Calculated properties

CuSbSe (Pnma) by DFT (LDA) (remark: doubtful: it includes the strain energy of another functional's geometry) -> formation energy -0.07 eV per atom
LiRhS2 (P-3m1) by DFT (PBEsol) -> formation energy -0.87 eV per atom